Calculated properties

monoclinic ReBa2KO6 (P21/c) by DFT (r2SCAN) => mean Bader basin volume (K) 16.8 Å³, mean Bader basin volume (Ba) 24.4 Å³, mean Bader basin volume (Re) 8.5 Å³, mean Bader basin volume (O) 14.8 Å³
BaSr2Zn2Ga2 (R-3m) by r2SCAN+rVV10 => mean Bader basin volume (Ba) 29.9 Å³, mean Bader basin volume (Sr) 33.1 Å³, mean Bader basin volume (Zn) 26.3 Å³, mean Bader basin volume (Ga) 35.9 Å³
hexagonal CuMgGd (P-62m) by DFT (r2SCAN) => mean Bader basin volume (Gd) 21.5 Å³, mean Bader basin volume (Mg) 9.2 Å³, mean Bader basin volume (Cu) 34.3 Å³
monoclinic PbLi2GeSe2S2 (C2) by DFT (r2SCAN) => mean Bader basin volume (Li) 3.9 Å³, mean Bader basin volume (Pb) 26.3 Å³, mean Bader basin volume (Ge) 13.6 Å³, mean Bader basin volume (Se) 35.4 Å³, mean Bader basin volume (S) 31.9 Å³
Ni5GeTe2 (I4/mmm) by r2SCAN+rVV10 => mean Bader basin volume (Ni) 11.3 Å³, mean Bader basin volume (Ge) 12.5 Å³, mean Bader basin volume (Te) 29.1 Å³
orthorhombic MoMnS4 (Cmm2) by r2SCAN+rVV10 => mean Bader basin volume (Mn) 9.2 Å³, mean Bader basin volume (Mo) 12.3 Å³, mean Bader basin volume (S) 21.2 Å³
La3MgRh8 (R3m) by DFT (r2SCAN) => mean Bader basin volume (La) 19.5 Å³, mean Bader basin volume (Mg) 6.6 Å³, mean Bader basin volume (Rh) 19.1 Å³
orthorhombic Cu4Se3Br (Pmn21) by DFT (r2SCAN) => mean Bader basin volume (Cu) 14.6 Å³, mean Bader basin volume (Se) 26.8 Å³, mean Bader basin volume (Br) 28.9 Å³
orthorhombic BiSn2SrBa (Imm2) by r2SCAN+rVV10 => mean Bader basin volume (Ba) 30.8 Å³, mean Bader basin volume (Sr) 22.2 Å³, mean Bader basin volume (Sn) 40.0 Å³, mean Bader basin volume (Bi) 49.8 Å³
monoclinic Zr3Sc2Ge4 (P21/c) by DFT (r2SCAN) => mean Bader basin volume (Sc) 12.5 Å³, mean Bader basin volume (Zr) 15.8 Å³, mean Bader basin volume (Ge) 26.2 Å³
monoclinic Rb2SiH2F4 (C2/m) by DFT (r2SCAN) => mean Bader basin volume (Rb) 24.7 Å³, mean Bader basin volume (Si) 2.9 Å³, mean Bader basin volume (H) 11.0 Å³, mean Bader basin volume (F) 14.7 Å³
tetragonal Co2V2Y (I4/mmm) by DFT (r2SCAN) => mean Bader basin volume (Y) 14.9 Å³, mean Bader basin volume (V) 12.1 Å³, mean Bader basin volume (Co) 19.0 Å³
ZrPt2Zn (Pmmn) by DFT (r2SCAN) => mean Bader basin volume (Zr) 12.2 Å³, mean Bader basin volume (Pt) 20.3 Å³, mean Bader basin volume (Zn) 12.0 Å³
orthorhombic Ag5La3 (Fdd2) by DFT (r2SCAN) => mean Bader basin volume (La) 24.7 Å³, mean Bader basin volume (Ag) 26.4 Å³
orthorhombic AlScCa2S5 (Cmc21) by DFT (r2SCAN) => mean Bader basin volume (Ca) 13.7 Å³, mean Bader basin volume (Sc) 10.1 Å³, mean Bader basin volume (Al) 5.0 Å³, mean Bader basin volume (S) 29.5 Å³
monoclinic TaTi3N (C2/m) by DFT (r2SCAN) => mean Bader basin volume (Ti) 12.0 Å³, mean Bader basin volume (Ta) 25.7 Å³, mean Bader basin volume (N) 11.8 Å³
monoclinic C2H3ClCu2N4S (C2/c) by r2SCAN+rVV10 => mean Bader basin volume (Cu) 13.7 Å³, mean Bader basin volume (C) 9.2 Å³, mean Bader basin volume (N) 11.6 Å³, mean Bader basin volume (H) 5.9 Å³, mean Bader basin volume (S) 23.4 Å³, mean Bader basin volume (Cl) 28.3 Å³
monoclinic Pt4Y3La2 (P21/c) by DFT (r2SCAN) => mean Bader basin volume (La) 23.3 Å³, mean Bader basin volume (Y) 15.7 Å³, mean Bader basin volume (Pt) 31.9 Å³
orthorhombic perovskite MnKF3 (Pnma) by r2SCAN+U => mean Bader basin volume (K) 18.6 Å³, mean Bader basin volume (Mn) 9.6 Å³, mean Bader basin volume (F) 14.9 Å³
tetragonal Nb4TaBa3O15 (P4/mbm) by DFT (r2SCAN) => mean Bader basin volume (Ba) 22.5 Å³, mean Bader basin volume (Ta) 9.0 Å³, mean Bader basin volume (Nb) 9.2 Å³, mean Bader basin volume (O) 13.7 Å³
Bi2Sn2Te5 (P-3m1) by r2SCAN+rVV10 => mean Bader basin volume (Bi) 27.7 Å³, mean Bader basin volume (Sn) 25.5 Å³, mean Bader basin volume (Te) 39.1 Å³
monoclinic Zn2PbRb2Se4 (C2/m) by r2SCAN+rVV10 => mean Bader basin volume (Rb) 28.8 Å³, mean Bader basin volume (Pb) 24.9 Å³, mean Bader basin volume (Zn) 14.5 Å³, mean Bader basin volume (Se) 36.0 Å³
monoclinic AsS2 (P21) by r2SCAN+rVV10 => mean Bader basin volume (As) 18.9 Å³, mean Bader basin volume (S) 24.6 Å³
monoclinic C6H4N10S2Zn (C2/c) by r2SCAN+rVV10 => mean Bader basin volume (Zn) 11.6 Å³, mean Bader basin volume (C) 9.0 Å³, mean Bader basin volume (N) 14.1 Å³, mean Bader basin volume (H) 5.2 Å³, mean Bader basin volume (S) 30.2 Å³
orthorhombic Fe3N2 (Pbcm) by DFT (r2SCAN) => mean Bader basin volume (Fe) 10.3 Å³, mean Bader basin volume (N) 11.0 Å³
tetragonal SnMg2S4 (P4122) by DFT (r2SCAN) => mean Bader basin volume (Mg) 6.1 Å³, mean Bader basin volume (Sn) 14.5 Å³, mean Bader basin volume (S) 31.1 Å³
Heusler Ru2TiGa (Fm-3m) by DFT (r2SCAN) => mean Bader basin volume (Ru) 17.5 Å³, mean Bader basin volume (Ti) 8.9 Å³, mean Bader basin volume (Ga) 11.8 Å³
Cd2PoSe (P-4m2) by r2SCAN+rVV10 => mean Bader basin volume (Cd) 24.3 Å³, mean Bader basin volume (Po) 46.5 Å³, mean Bader basin volume (Se) 36.0 Å³
orthorhombic CuRh2W (Pmmn) by DFT (r2SCAN) => mean Bader basin volume (W) 13.5 Å³, mean Bader basin volume (Rh) 15.1 Å³, mean Bader basin volume (Cu) 10.7 Å³
orthorhombic AuYSi (Immm) by DFT (r2SCAN) => mean Bader basin volume (Y) 15.4 Å³, mean Bader basin volume (Au) 26.6 Å³, mean Bader basin volume (Si) 19.8 Å³
orthorhombic AlAg (Pmmn) by DFT (r2SCAN) => mean Bader basin volume (Ag) 20.1 Å³, mean Bader basin volume (Al) 12.6 Å³
Y2ZrIn3 (P4/mmm) by DFT (r2SCAN) => mean Bader basin volume (Y) 18.4 Å³, mean Bader basin volume (Zr) 19.4 Å³, mean Bader basin volume (In) 30.5 Å³